r²SCAN predicts that V2SnC (R-3m) has a V-3d N(E_F) per eV per V atom of 0.99, a Sn-5s N(E_F) per eV per Sn atom of 0.040, a Sn-5p N(E_F) per eV per Sn atom of 0.26 and a C-2p N(E_F) per eV per C atom of 0.075.
r²SCAN predicts that intermetallic La6RhPt2 (P21/c, #14) has a zz component of the Rh electric-field-gradient tensor in its principal axis system of 4.74 ×10²¹ V/m² and a Rh quadrupolar asymmetry parameter η_Q of 0.35.
HSE06 gives Ca(N3)2·2H2O (P21/c) a calculated minimum direct energy gap of 5.68 eV and a calculated fundamental gap including spin–orbit effects of 5.62 eV.
r2SCAN+rVV10 predicts that C4H8F2O6Pb2S2 (C2/c, #15) has a stiffness coefficient c44 of 13.2 GPa, a stiffness coefficient c55 of 9.8 GPa, a stiffness coefficient c66 of 17.0 GPa, a stiffness coefficient c15 of 11.6 GPa, a stiffness coefficient c25 of 6.0 GPa and a stiffness coefficient c35 of 2.7 GPa.
r2SCAN+rVV10 predicts that C13H11CdNO7 (P-1, #2) has a formation energy from the elements of -0.50 eV per atom.
HSE06 predicts that Pb3Mg3(TeO6)(PO4)2 (P321, #150) has a calculated minimum direct energy gap of 4.96 eV, a calculated fundamental gap including spin–orbit effects of 4.48 eV and a calculated minimum direct band gap with spin-orbit coupling of 4.71 eV. In the lab, it shows a band gap of 4.96 eV (trigonal).
r2SCAN+U gives Cu2Zn(PO4)(OH)3·2H2O (P21/c) an energy above hull (E_hull) of 0.0 meV atom⁻¹ and a density of 3.43 g/cc.
r²SCAN gives V3Ir2Pt (P4/mmm) a B_0 of 266 GPa.
r2SCAN+U predicts that the lithium cobalt hafnium oxide Li4CoHfO6 (C2, #5) has an absolute local spin moment on Co including SOC of 1.06 μB.
r²SCAN predicts that intermetallic Co2Rh3Pt3 (Pmmm, #47) has a formation energy from the elements of -0.08 eV per atom.
r2SCAN+rVV10 shifted to the HSE06 gap gives the magnesium aluminum selenide MgAl2Se4 (I-4, #82) a photon energy at which the direct absorption coefficient reaches 1 μm⁻¹ of 3.85 eV, a calculated onset energy in excess of the band gap E_g of 0.07 eV, a photon energy at which the direct absorption coefficient reaches 10 μm⁻¹ of 4.52 eV, an α at 589 nm (direct transitions only) of 0.00 per μm and an ideal solar cell efficiency η (thickness L = 0.5 μm, direct absorption) of 0.2 %.
HSE06 gives the lanthanum gallium tin antimonide La5Ga4SnSb10 (P1, #1) a calculated energy band gap of 0.00 eV.
r2SCAN+U shifted to the HSE06 gap gives NiFe(PO4)2 (R3) a refractive index n (λ → ∞) of 2.11, a clamped-ion dielectric permittivity ε(∞) of 4.44, a refractive index at 589 nm of 1.87, a long-wavelength birefringence of 0.334, a double refraction for 589 nm light of 0.510 and a photon energy at which the direct absorption coefficient reaches 1 μm⁻¹ of 1.66 eV.
r²SCAN gives the barium lanthanum ruthenium oxide BaLa2RuO7 (P21/c, #14) a magnitude of C_Q(Ru) of 92.7 MHz and a highest-frequency Ru NQR line of 27.3 MHz.
r²SCAN gives SrPd2SiAs (I4mm, #107) an ε_2^inter(3 eV) of 10 and an ε_2^inter(5 eV) of 5.8.
r²SCAN predicts that intermetallic Y5Zn2Sn (I4/mcm, #140) has a width of the hyperbolic region of 0.00 eV and an average interband dielectric loss factor ε″ over the 800–2500 nm band of 39.